{"formula": "Mg3Ga", "case": "(111) film, about 12 Å thick, with Al for the outermost Ga", "xc": "r²SCAN", "work function φ [eV]": 3.80}